DFT results

* compacted SiO2 glass, reaction Si-O + NH3 → Si-NH2 + H-O of one molecule with one Si-O bond, at one 1.65 Å bond picked for a low transition state, with the attacked Si bonded to 4 O, and the leaving O to 2 Si at an angle of 123° to the bond: PBE0-D3(BJ) on r2SCAN+rVV10 geometries (remark: not checked against measurements; the glass is a bond-switching model) initial-state energy (molecule next to the bond) referenced to the free gas and the bare glass -0.66 eV
* non-crystalline Al2SiO5, reaction Si-O + H2 → Si-H + H-O of one molecule with one Si-O bond, at one 1.62 Å bond picked as typical, with the attacked Si bonded to 5 O, and the leaving O to 1 Si and 2 Al at angles of 93° and 132° to the bond: r2SCAN on r2SCAN+rVV10 geometries (remark: not checked against measurements; a learned potential made the glass; the search is unsure in glasses with a metal) initial-state energy (molecule next to the bond) referenced to the free gas and the bare glass 0.31 eV
* hydrogenated amorphous Si network (H12Si108) in which 10% of the atoms are H, reaction Si-Si + H2S → Si-SH + H-Si of one molecule with one Si-Si bond, at one 2.41 Å bond picked as typical, with the attacked Si bonded to 4 Si, and the leaving Si to 4 Si at angles of 90°, 107° and 118° to the bond: r2SCAN+rVV10 (remark: not checked against measurements; a learned potential made the glass; some cells of the glass have a lower form) initial-state energy (molecule next to the bond) referenced to the free gas and the bare glass 0.36 eV
* non-crystalline Si2N2O, reaction Si-N + HCl → Si-Cl + H-N of one molecule with one Si-N bond, at one 1.87 Å bond picked for a low product, with the attacked Si bonded to 1 O and 3 N, and the leaving N to 3 Si at angles of 89° and 153° to the bond: rev-vdW-DF2 on r2SCAN+rVV10 geometries (remark: not checked against measurements; a learned potential made the glass) initial-state energy (molecule next to the bond) referenced to the free gas and the bare glass 0.22 eV
* non-crystalline InGaZnO4, reaction Zn-O + CH3OH → Zn-OCH3 + H-O of one molecule with one Zn-O bond, at one 1.97 Å bond picked for a low transition state, with the attacked Zn bonded to 4 O, and the leaving O to 2 Zn and 2 In at angles of 84°, 113° and 166° to the bond: PBE0-D3(BJ) on r2SCAN+rVV10 geometries (remark: not checked against measurements; a learned potential made the glass; other bonds change too; the search is unsure in glasses with a metal) initial-state energy (molecule next to the bond) referenced to the free gas and the bare glass 0.93 eV
* amorphous Ga2O3, reaction Ga-O + H2S → Ga-SH + H-O of one molecule with one Ga-O bond, at one 1.91 Å bond picked for a low transition state, with the attacked Ga bonded to 5 O, and the leaving O to 3 Ga at angles of 120° and 121° to the bond: rev-vdW-DF2 on r2SCAN+rVV10 geometries (remark: not checked against measurements; a learned potential made the glass; the search is unsure in glasses with a metal) initial-state energy (molecule next to the bond) referenced to the free gas and the bare glass 0.14 eV
* non-crystalline HfSiO4, reaction Hf-O + CH3OH → Hf-OCH3 + H-O of one molecule with one Hf-O bond, at one 1.87 Å bond picked for a low product, with the attacked Hf bonded to 6 O, and the leaving O to 2 Hf at an angle of 149° to the bond: PBE0-D3(BJ) on r2SCAN+rVV10 geometries (remark: not checked against measurements; a learned potential made the glass; other bonds change too; the search is unsure in glasses with a metal) initial-state energy (molecule next to the bond) referenced to the free gas and the bare glass -0.35 eV
* SiO2 (amorphous, Si:OH = 6:1, model formula Si36O75H6), reaction Si-O + CH3OH → Si-OCH3 + H-O of one molecule with one Si-O bond, at one 1.61 Å bond picked as typical, with the attacked Si bonded to 4 O, and the leaving O to 2 Si at an angle of 156° to the bond: PBE0-D3(BJ) on r2SCAN+rVV10 geometries (remark: not checked against measurements; the glass is a bond-switching model) initial-state energy (molecule next to the bond) referenced to the free gas and the bare glass -0.42 eV
* amorphous CaMgSi2O6, reaction Ca-O + H2 → Ca-H + H-O of one molecule with one Ca-O bond, at one 2.31 Å bond picked for a low transition state, with the attacked Ca bonded to 6 O, and the leaving O to 1 Si and 2 Ca at angles of 108° and 132° to the bond: r2SCAN on r2SCAN+rVV10 geometries (remark: not checked against measurements; a learned potential made the glass; the search is unsure in glasses with a metal) initial-state energy (molecule next to the bond) referenced to the free gas and the bare glass 0.09 eV
* amorphous carbon-doped silicon oxide (SiCOH) with a methyl/Si molar ratio of one third (represented by Si30C10O55H30), reaction Si-O + HBr → Si-Br + H-O of one molecule with one Si-O bond, at one 1.61 Å bond picked as typical, with the attacked Si bonded to 4 O, and the leaving O to 2 Si at an angle of 138° to the bond: rev-vdW-DF2 on r2SCAN+rVV10 geometries (remark: not checked against measurements; the glass is a bond-switching model) initial-state energy (molecule next to the bond) referenced to the free gas and the bare glass -0.47 eV
* porous organosilicate glass (SiCOH) with two methyl groups to three Si (modelled as Si27C18O45H54), reaction Si-CH3 + CH3OH → Si-OCH3 + CH4 of one molecule with one Si-CH3 bond, at one 1.84 Å bond picked for a low transition state, with the attacked Si bonded to 3 O and 1 C, and the leaving C to 3 H and 1 Si at angles of 111°, 111° and 112° to the bond: rev-vdW-DF2 on r2SCAN+rVV10 geometries (remark: not checked against measurements; the glass is a bond-switching model) initial-state energy (molecule next to the bond) referenced to the free gas and the bare glass -0.56 eV
* non-crystalline HfAl2O5, reaction Hf-O + H2 → Hf-H + H-O of one molecule with one Hf-O bond, at one 2 Å bond picked as typical, with the attacked Hf bonded to 7 O, and the leaving O to 1 Al and 2 Hf at angles of 103° and 121° to the bond: rev-vdW-DF2 on r2SCAN+rVV10 geometries (remark: not checked against measurements; a learned potential made the glass; the search is unsure in glasses with a metal) initial-state energy (molecule next to the bond) referenced to the free gas and the bare glass 0.89 eV
* non-crystalline GeSe, reaction Ge-Se + NH3 → Ge-NH2 + H-Se of one molecule with one Ge-Se bond, at one 2.4 Å bond picked as typical, with the attacked Ge bonded to 4 Se, and the leaving Se to 2 Ge at an angle of 98° to the bond: rev-vdW-DF2 on r2SCAN+rVV10 geometries (remark: not checked against measurements; a learned potential made the glass; other bonds change too) initial-state energy (molecule next to the bond) referenced to the free gas and the bare glass 0.35 eV
* amorphous GeSe2, reaction Se-Se + H2S → Se-SH + H-Se of one molecule with one Se-Se bond, at one 2.34 Å bond picked for a low transition state, with the attacked Se bonded to 1 Se and 1 Ge, and the leaving Se to 1 Se and 1 Ge at an angle of 102° to the bond: rev-vdW-DF2 on r2SCAN+rVV10 geometries (remark: not checked against measurements; a learned potential made the glass) initial-state energy (molecule next to the bond) referenced to the free gas and the bare glass -0.27 eV
* borophosphosilicate glass (Si28B6P4O75, B:P:Si = 3:2:14), reaction P-O + CH3OH → P-OCH3 + H-O of one molecule with one P-O bond, at one 1.57 Å bond picked for a low product, with the attacked P bonded to 4 O, and the leaving O to 1 P and 1 Si at an angle of 151° to the bond: r2SCAN+rVV10 (remark: not checked against measurements; the glass is a bond-switching model) initial-state energy (molecule next to the bond) referenced to the free gas and the bare glass -0.67 eV
* amorphous Zn2SiO4, reaction Zn-O + H2 → Zn-H + H-O of one molecule with one Zn-O bond, at one 3.4 Å bond picked for a low transition state, with the attacked Zn bonded to 3 O, and the leaving O to 1 Si and 1 Zn at angles of 107° and 120° to the bond: r2SCAN on r2SCAN+rVV10 geometries (remark: not checked against measurements; a learned potential made the glass; other bonds change too; the search is unsure in glasses with a metal; counted from a lower form of the glass) initial-state energy (molecule next to the bond) referenced to the free gas and the bare glass 0.02 eV
* non-crystalline LaAlO3, reaction Al-O + H2 → Al-H + H-O of one molecule with one Al-O bond, at one 1.81 Å bond picked as typical, with the attacked Al bonded to 5 O, and the leaving O to 2 Al and 1 La at angles of 114° and 125° to the bond: rev-vdW-DF2 on r2SCAN+rVV10 geometries (remark: not checked against measurements; a learned potential made the glass; other bonds change too; the search is unsure in glasses with a metal) initial-state energy (molecule next to the bond) referenced to the free gas and the bare glass 0.96 eV
* non-crystalline GeS2, reaction S-S + HBr → S-Br + H-S of one molecule with one S-S bond, at one 2.06 Å bond picked as typical, with the attacked S bonded to 1 S and 1 Ge, and the leaving S to 1 S and 1 Ge at an angle of 94° to the bond: PBE0-D3(BJ) on r2SCAN+rVV10 geometries (remark: not checked against measurements; a learned potential made the glass) initial-state energy (molecule next to the bond) referenced to the free gas and the bare glass -0.44 eV
* amorphous Si52N56H16 (a model of Si-rich SiN:H at 13 at.% H concentration), reaction Si-H + HCl → Si-Cl + H2 of one molecule with one Si-H bond, at one 1.48 Å bond picked as typical, with the attacked Si bonded to 1 H and 3 N, and the leaving H to 1 Si: PBE0-D3(BJ) on r2SCAN+rVV10 geometries (remark: not checked against measurements; the glass is a bond-switching model) initial-state energy (molecule next to the bond) referenced to the free gas and the bare glass -0.50 eV
* Si30B8O72 glass (a borosilicate with cation ratio B:Si = 4:15), reaction Si-O + H2 → Si-H + H-O of one molecule with one Si-O bond, at one 1.63 Å bond picked for a low transition state and for a low product, with the attacked Si bonded to 4 O, and the leaving O to 1 B and 1 Si at an angle of 137° to the bond: r2SCAN on r2SCAN+rVV10 geometries (remark: not checked against measurements; the glass is a bond-switching model) initial-state energy (molecule next to the bond) referenced to the free gas and the bare glass 0.17 eV
* Si42C10O64 model of amorphous silicon oxycarbide containing 9 at.% carbon and no hydrogen, reaction Si-O + CH3OH → Si-OCH3 + H-O of one molecule with one Si-O bond, at one 1.67 Å bond picked as typical, with the attacked Si bonded to 3 O and 1 C, and the leaving O to 2 Si at an angle of 131° to the bond: PBE0-D3(BJ) on r2SCAN+rVV10 geometries (remark: not checked against measurements; the glass is a bond-switching model; other bonds change too) initial-state energy (molecule next to the bond) referenced to the free gas and the bare glass -0.55 eV
* non-crystalline La2O3, reaction La-O + H2 → La-H + H-O of one molecule with one La-O bond, at one 2.44 Å bond picked for a low transition state, with the attacked La bonded to 6 O, and the leaving O to 4 La at angles of 90°, 119° and 137° to the bond: rev-vdW-DF2 on r2SCAN+rVV10 geometries (remark: not checked against measurements; a learned potential made the glass; the search is unsure in glasses with a metal) initial-state energy (molecule next to the bond) referenced to the free gas and the bare glass 0.06 eV
* amorphous Hf2Si2O5N2, reaction Hf-N + H2 → Hf-H + H-N of one molecule with one Hf-N bond, at one 2.41 Å bond picked as typical, with the attacked Hf bonded to 5 O and 3 N, and the leaving N to 2 Si and 2 Hf at angles of 90°, 97° and 129° to the bond: rev-vdW-DF2 on r2SCAN+rVV10 geometries (remark: not checked against measurements; a learned potential made the glass; the search is unsure in glasses with a metal) initial-state energy (molecule next to the bond) referenced to the free gas and the bare glass 0.49 eV
* non-crystalline TiSi2O6, reaction Si-O + NH3 → Si-NH2 + H-O of one molecule with one Si-O bond, at one 1.61 Å bond picked as typical, with the attacked Si bonded to 4 O, and the leaving O to 2 Si at an angle of 134° to the bond: PBE0-D3(BJ) on r2SCAN+rVV10 geometries (remark: not checked against measurements; a learned potential made the glass; other bonds change too; the search is unsure in glasses with a metal; counted from a lower form of the glass) initial-state energy (molecule next to the bond) referenced to the free gas and the bare glass -0.99 eV
* non-crystalline WO3, reaction W-O + HF → W-F + H-O of one molecule with one W-O bond, at one 1.94 Å bond picked as typical, with the attacked W bonded to 6 O, and the leaving O to 2 W at an angle of 121° to the bond: r2SCAN on r2SCAN+rVV10 geometries (remark: not checked against measurements; a learned potential made the glass; its cells are open ones, with large voids; the search is unsure in glasses with a metal) initial-state energy (molecule next to the bond) referenced to the free gas and the bare glass -0.25 eV
* a-SiC:H (42 at.% H, Si40C44H60), reaction Si-CH3 + HBr → Si-Br + CH4 of one molecule with one Si-CH3 bond, at one 1.89 Å bond picked as typical, with the attacked Si bonded to 4 C, and the leaving C to 3 H and 1 Si at angles of 111°, 111° and 112° to the bond: r2SCAN+rVV10 (remark: not checked against measurements; the glass is a bond-switching model) initial-state energy (molecule next to the bond) referenced to the free gas and the bare glass 0.80 eV